Computed values

Al_4/ML-MoTe₂ (ML = monolayer) (lowest-energy structure found, unreacted with the surface) was studied in HSE06+D3(BJ)//r2SCAN+rVV10 (remark: the same calculation in r2SCAN+rVV10 missed its lab check), where its binding energy per atom relative to isolated adatoms (positive = bound) equals 0.41 eV, its per-atom atomization energy of the supported cluster, to free atoms and the bare surface equals 2.24 eV and its reaction energy for dissociation into adsorbed fragments of 2 and 2 atoms equals 1.52 eV.
Within r2SCAN, a Ga atom (bonded to 4 O; 3.31 Å from the defect) at an O vacancy (charge +2; the missing O was bonded to 2 Ga and 1 Zn; nearest metals Zn at 1.5 Å, Ga at 2.1 Å, Ga at 2.9 Å, Zn at 3.1 Å and Ga at 3.3 Å) in amorphous Ga-Zn oxide (Ga:Zn = 1:1) (remark: not checked against measurements; a learned potential made the glass; includes a lasting rearrangement of the glass; without the cell's charged background, about 0.2 eV higher per unit of positive charge; with the core hole its sign may differ) is found to have an initial-state Ga 1s core-level binding energy shift relative to the Ga average in the defect-free film of -0.32 eV and an initial-state gallium 1s core-electron binding energy minus that of the same atom without the defect of -0.15 eV.
An O atom (bonded to 2 In and 2 Zn; 2.92 Å from the defect) at an O vacancy holding two H (charge +2; as one H on metal and a hydroxyl; the missing O was bonded to 4 Zn; nearest metals Zn at 1.7 Å, Zn at 2.0 Å, Zn at 2.2 Å, Zn at 2.6 Å and In at 3.1 Å) in amorphous indium zinc oxide with an atomic In:Zn ratio of 1:5 was studied in r2SCAN (remark: such values missed their lab check; a learned potential made the glass; includes a lasting rearrangement of the glass), where its ¹⁷O NMR quadrupolar coupling parameter C_Q equals 2.23 MHz and its electric field gradient asymmetry parameter equals 0.74.
A C atom (bonded to 3 H and Si; one of 3 alike) of intact adsorbed SiHMe3 on clean m-ZrO₂(-111) (surface concentration Γ = 0.75 nm⁻²) was studied in r2SCAN+rVV10 (remark: at best metastable, as a reacted form is lower), where its r(C-H) equals 1.09 Å, its r(C-Si) equals 1.86 Å and its vertical distance above the highest heavy atom of the adsorbate-free surface equals 2.9 Å.
a •N≡Ga3 dangling bond with an added F, near the interface of SiO₂ on polar-face GaN (SiO₂/GaN interface 2, nitrogen-polar (000-1) orientation of the GaN, 1.1 Å into the GaN) was studied in HSE06 (remark: one site in one model; the passivant doesn't stay bonded at the defect; the defect moves or rebonds away from this site; this method missed its lab check), where its isotropic N-14 hyperfine coupling constant of the atom with the largest spin density, charge state -1 equals 35.4 MHz.
Within G0W0@ωB97X-D3(BJ)//ωB97X-D3(BJ), gaseous Rh(acac)(C4H6) (name: (acetylacetonato)(butadiene)rhodium) (remark: not checked against measurements) is found to have a binding energy of occupied level 13, counted from the highest, with levels of like energy grouped of 13.9 eV, a binding energy of occupied level 14, counted from the highest, with levels of like energy grouped of 14.1 eV, a binding energy of occupied level 15, counted from the highest, with levels of like energy grouped of 14.4 eV, a binding energy of occupied level 16, counted from the highest, with levels of like energy grouped of 14.9 eV, a binding energy of occupied level 17, counted from the highest, with levels of like energy grouped of 15.2 eV and a binding energy of occupied level 18, counted from the highest, with levels of like energy grouped of 15.9 eV.
An In atom (bonded to 6 O; to 5 O without the defect; 3.62 Å from the defect) at an O vacancy with one H 3.2 Å away (charge -1; as H on metal; the missing O was bonded to 4 In; the metals nearest to the vacant site are In at 1.8 Å, In at 1.8 Å, In at 2.4 Å, In at 3.8 Å and In at 3.8 Å) in amorphous indium gallium oxide with an atomic In:Ga ratio of 3:1 was studied in r2SCAN (remark: not checked against measurements; a learned potential made the glass; metals trap two of the electrons, and in HSE06 such forms are almost never as stable as charge +1; without the cell's charged background, about 0.2 eV higher per unit of positive charge; with the core hole its sign may differ), where its initial-state In 1s core-level binding energy shift relative to the In average in the defect-free film equals -0.59 eV and its initial-state indium 1s core-electron binding energy minus that of the same atom without the defect equals -0.70 eV.
Within r2SCAN on r2SCAN+rVV10 geometries, an N atom (in NH2; bonded to 2 H, and to 2 Cu of the surface; one of 2 alike) of the adsorbed product of the step N2H4 → NH2* + NH2* (N2H4 dissociates at its N-N bond) on adsorbate-free Cu(110) (surface concentration Γ = 0.93 nm⁻²) (remark: the product may have lower forms) is found to have a ground-state Bader charge of N of -1.24 e, a net Bader charge of the core-ionized nitrogen atom, core-hole charge included of -1.30 e and a gain in QTAIM electron population of the adsorbate due to the core hole (exaggerates the charge transfer) of 0.55.
Mn at the Σ5 (001) twist GB in bcc Mo (0.99 nm² per solute atom) was studied in RPBE (remark: only its sign in r2SCAN was checked against measurements), where its change in Griffith work of interfacial separation per solute atom (Rice-Wang, negative if embrittling), solute kept at the site where cleavage finds it equals -0.06 eV.
Within r2SCAN, an O atom (bonded to 4 Zn; 3.42 Å from the defect) at interstitial H (charge -1; as H on metal; nearest metals Zn at 1.7 Å, Zn at 1.8 Å, Zn at 2.8 Å, Zn at 3.3 Å and Zn at 3.4 Å) in amorphous gallium zinc oxide with an atomic Ga:Zn ratio of 1:5 (remark: such values missed their lab check; a learned potential made the glass; usually not the lowest form at this charge) is found to have a ¹⁷O NMR quadrupolar coupling parameter C_Q of -2.79 MHz and an electric field gradient asymmetry parameter of 0.27.
Within RPBE//r2SCAN+rVV10, the ligand transfer F* + Zn(CH3)2 → CH3* + ZnF(CH3), which hands CH3 to a top Si atom (originally bonded to 3 O and 1 F) on amorphous SiO₂ surface with an F coverage of 4.1 nm⁻² (simulation cell with a 1.45 nm² cross-section parallel to the surface) (remark: not checked against measurements; one patch of a glass that a learned potential made; the surface is metastable, as it has a lower form) is found to have an energy of adsorption before the reaction step (negative if bound) of 0.33 eV, a reaction energy ΔE = E(separated products) − E(separated reactants) of 0.22 eV, an energy of the adsorbed products relative to the separated reactants, before desorption of 0.32 eV and a desorption energy of the product molecule of -0.10 eV.
a bilayer of GaSe-type Ga2SSe (Se-Ga-Ga-S from the bottom) on ZrS2 sliding from AbC AccA to AbC BaaB stacking (registry given bottom first, anions in caps, strained to a shared lattice constant a) was studied in LDA (remark: not checked against measurements), where its in-plane lattice parameter a equals 3.614 Å, its change in the electrostatic potential jump, upper minus lower vacuum equals -117.8 mV, its switchable vertical polarization in 2D (half the absolute difference in areal dipole density between the two states) equals 0.522 pC/m, its sliding barrier out of AbC AccA stacking equals 27.61 meV per unit cell, its sliding energy barrier per unit area out of AbC AccA stacking equals 2.441 meV/Å² and its per-cell sliding energy barrier out of AbC BaaB stacking equals 2.24 meV per unit cell.
the elementary step NO* → N* + O* on the (100) surface of HfN with mixed Hf/N termination was studied in harmonic transition-state theory on rev-vdW-DF2 (remark: this method missed its lab check on barriers; the path may rise further; only an estimate, as no saddle converged), where its log₁₀ of the forward rate constant kf (s⁻¹) at 200 °C equals 10.0, its log₁₀ of the forward rate constant kf (s⁻¹) at 300 °C equals 10.5, its log₁₀ of the forward rate constant kf (s⁻¹) at 400 °C equals 10.8 and its common logarithm of the rate constant of the back reaction in s⁻¹ per site, at 300 °C and unit coverages equals -0.3.
Naᵢ in tetragonal Al₂SbAs [P-4m2] (ordered phase of the alloy) was studied in DD-RSH-CAM + a hydrogenic model with r2SCAN's band mass (remark: a lower state may be missing; spin-orbit coupling matters here, and is left out; this method missed its lab check), where its transition level ε(+/0) measured from the VBM equals 1.40 eV and its transition level ε(+/0) measured down from the CBM equals 0.02 eV.
Y,V co-doped antipolar orthorhombic Pbca ZrO₂ with 9.38% Y and 9.38% V on the cation sites (zero external stress, random alloy modelled by one Zr₂₆Y₃V₃O₆₄ SQS) was studied in HSE06 on r2SCAN+rVV10 geometries (remark: not checked against measurements), where its calculated band gap (counting any defect levels) equals 3.10 eV.
o-Hf₀.₅Zr₀.₅O₂ (Pca2_1) anion-doped with Se on 1.56% of the anion sublattice (unstressed, a single quasi-random Hf₁₆Zr₁₆O₆₃Se supercell, uniform P reversal in which polar and spacer layers trade places) was studied in r2SCAN+rVV10 (remark: this method missed its lab check; another path to the same state is lower; real films switch at far lower fields), where its intrinsic coercive field from max. dE/dP along the path, forward switching equals 15.1 MV/cm and its intrinsic Ec from the steepest slope of the path (backward) equals 9.9 MV/cm.
the protonolysis reaction Zr(OH)₂F₂(g) + H₂O(g) → Zr(OH)₃F(g) + HF(g) was studied in collision-limit rate theory on r2SCAN-D4//ωB97X-D3(BJ) (remark: the same calculation in ωB97M-V missed its lab check on rates; no saddle was found, and the real rate may be far lower), where its decadic logarithm of an upper limit on the reaction rate constant in cm³ per molecule per second at 100 °C in the high-pressure limit equals -17.0, its decadic logarithm of an upper limit on the reaction rate constant in cm³ per molecule per second at 200 °C in the high-pressure limit equals -15.2, its decadic logarithm of an upper limit on the reaction rate constant in cm³ per molecule per second at 300 °C in the high-pressure limit equals -14.1 and its decadic logarithm of an upper limit on the reaction rate constant in cm³ per molecule per second at 400 °C in the high-pressure limit equals -13.3.
CH₃OH(a) → CH₃O(a) + H(a) on Ru(0001) precovered with 2.9 trimethylenemethane/nm² (1.02 nm² cell, tmm: trimethylenemethane) was studied in optB88-vdW//rev-vdW-DF2 (remark: the same calculation in rev-vdW-DF2 missed its lab check on clean surfaces' barriers; it binds differently on the clean surface), where its TS energy shift, covered minus clean surface, gas-referenced equals 0.64 eV.
Sn_Ti in Ti₅Si₃(0001) (Si/Ti-terminated, site depth 5.1 Å) was studied in RPBE on rescaled rev-vdW-DF2 geometries (remark: the same calculation in rev-vdW-DF2 missed its lab check on pure metals), where its energy to substitute tin for titanium, with solid α-tin and solid titanium as reservoirs equals 2.17 eV.
Within HSE06, In on Ge's site next to N on Ge's site in diamond-cubic Ge [Fd-3m] (at the measured lattice, charge -1, spin 1/2, about C3v symmetry, nucleus: Ge with 1 N at 2.06 Å and 3 Ge at 2.49 to 2.51 Å, with the most spin, mean of 3 alike) (remark: the cell is far too small for this state; sensitive to the k-mesh; the isotropic part lacks core polarization) is found to have a principal HFCC A(⁷³Ge), smallest in magnitude of -66.2 MHz, an intermediate-magnitude principal value of the ⁷³Ge hyperfine tensor of -66.3 MHz and a ⁷³Ge A-tensor eigenvalue of largest magnitude of -73.3 MHz.
Within B2GP-PLYP-D3(BJ)//ωB97X-D3(BJ), the gas-phase dissociative electron attachment e⁻ + Te(NHMe)(NEtMe) → Te(NHMe)⁻ + NEtMe (remark: not checked against measurements) is found to have a thermochemical reaction threshold ΔE(0 K) of 0.29 eV.
Within HSE06 on r2SCAN geometries, an O atom (bonded to 1 In and 3 Ga; to 3 Ga without the defect; 2.98 Å from the defect) at an O vacancy (charge +2; the missing O was bonded to 1 In and 3 Ga; nearest metals Ga at 2.1 Å, Ga at 2.2 Å, Ga at 2.3 Å, In at 2.5 Å and Ga at 3.1 Å) in amorphous In-Ga-Zn oxide (In:Ga:Zn = 1:4:1) (remark: such values missed their lab check; a learned potential made the glass; includes a lasting rearrangement of the glass) is found to have a ¹⁷O NMR quadrupolar coupling parameter C_Q of 3.56 MHz.
The reaction C2H5* + H* → C2H6(g) (recombinative desorption) at two top atoms that face each other across a trough (In-C2H5 and Sb-H) on otherwise bare InSb(110) (cell cross-section 1.80 nm² parallel to the surface) was studied in transition-state theory on ωB97M-V//r2SCAN+rVV10 (remark: r2SCAN+rVV10 missed its lab check on barriers), where its base-10 logarithm of the barrier-crossing rate constant in s⁻¹ at 300 °C equals 2.3, its base-10 logarithm of the barrier-crossing rate constant in s⁻¹ at 400 °C equals 3.8 and its base-10 logarithm of the barrier-crossing rate constant in s⁻¹ at 500 °C equals 4.9.
Within r2SCAN with semicore states, an O atom (bonded to 2 Ga and 1 Zn at 1.84 to 1.90 Å) in amorphous indium gallium zinc oxide with an atomic ratio of In:Ga:Zn = 1:3:2 (defect-free, melt-quenched sample 8) (remark: such values missed their lab check; a learned potential made the glass) is found to have a ¹⁷O NMR quadrupolar coupling parameter C_Q of 5.78 MHz.
Within r2SCAN, Zn-doped polar orthorhombic Hf₀.₅Zr₀.₅O₂ (Pca2₁) with Zn on 3.12% of cation sites and charge-compensating vacancies on 1.56% of O sites (Zr₁₆Hf₁₅ZnO₆₃ SQS (one configuration), (001) film strained biaxially by 0%, collective polarization reversal with role reversal of polar and spacer layers) (remark: not checked against measurements) is found to have an energy of the switched state relative to the initial state, with the dopant sites unchanged of 16.6 meV per formula unit and a half the switched polarization along c of 48.3 μC cm⁻².
Within LAK on r2SCAN geometries, a Zn atom (bonded to 4 O at 1.95 to 2.05 Å) in amorphous In-Ga-Zn oxide (In:Ga:Zn = 2:1:3) (defect-free, quenched sample 3) (remark: such values missed their lab check; a learned potential made the glass) is found to have a C_Q (e²qQ/h) of ⁶⁷Zn of -17.7 MHz.
the first TS of the aqueous GaF₂(H₂O)-NHGa(OH)₂(H₂O) + HF reaction (Ga-N bond breaking, cluster model of GaN) (3 further explicit waters, etchant at 1 mol/L, a path on which the metal first binds the new group; at this point: Ga-F forms and H transfer) was studied in ωB97M-V/SMD//B3LYP-D4, where its Ga-N WBO (bond to leaving group) equals 0.53, its central Ga atomic charge (IAO) equals 1.42 e, its IAO partial charge of the leaving nitrogen atom equals -0.96 e and its Wiberg bond index of the forming Ga–F bond equals 0.11.
A Ga atom (bonded to 4 O; 3.97 Å from the defect) at an O vacancy with one H 2.9 Å away (charge -1; as H on metal; the missing O was bonded to 1 Ga and 2 Zn; the metals nearest to the vacant site are Ga at 1.5 Å, Zn at 1.7 Å, Zn at 1.8 Å, Zn at 2.7 Å and Ga at 3.3 Å) in amorphous indium gallium zinc oxide with an atomic ratio of In:Ga:Zn = 1:3:6 was studied in r2SCAN (remark: not checked against measurements; a learned potential made the glass; metals trap two of the electrons, and in HSE06 such forms are almost never as stable as charge +1; without the cell's charged background, about 0.2 eV higher per unit of positive charge; with the core hole its sign may differ), where its initial-state Ga 1s core-level binding energy shift relative to the Ga average in the defect-free film equals 0.24 eV and its initial-state gallium 1s core-electron binding energy minus that of the same atom without the defect equals -0.13 eV.
Within r2SCAN+rVV10, a 4-atom Sn cluster on a single sheet of h-BN (lowest-energy structure found, unreacted with the surface) (remark: this method missed its lab check) is found to have a binding energy per atom relative to isolated adatoms (positive = bound) of 1.91 eV, a detachment energy of one atom to an isolated adatom of 3.19 eV, a per-atom atomization energy of the supported cluster, to free atoms and the bare surface of 2.46 eV and a reaction energy for dissociation into adsorbed fragments of 2 and 2 atoms of 3.96 eV.
Within rev-vdW-DF2//r2SCAN+rVV10, the removal of one surface atom as SiI2(g) on initially bare Si(111), with adatoms and rest atoms (2×2), after adsorbing 3.9 I per nm² (1.53 nm² cell) (remark: not checked against measurements; a rebuilt layer, which a real surface needn't reach; an upper bound) is found to have a lowest removal energy found among the sites, with any ligands supplied by the surface of 4.62 eV.
Within r2SCAN+rVV10 with HSE06 band edges, C_S in orthorhombic antimony(III) sulfide (at the 4c position, 3 × Sb at ⟨d⟩ = 2.72 Å) (remark: a further charge may be stable) is found to have a max. stable charge state q of 6 e and a lowest value of q among the stable charge states of -2 e.
Within PBEsol on HSE06 geometries, Li_Mg–Li_Mg in magnesium monoxide (MgO) (charge -1, spin 1/2, about C2v symmetry, nucleus: Mg with 6 O at 2.06 to 2.14 Å, 4.78 Å from the atom with the most spin, mean of 2 alike) (remark: HSE06, which gave the structure, may spread the hole too far) is found to have a ²⁵Mg NQCC of -1.55 MHz and a ∫(ρ↑ − ρ↓) dV over the atom's Voronoi cell of 0.001 electrons.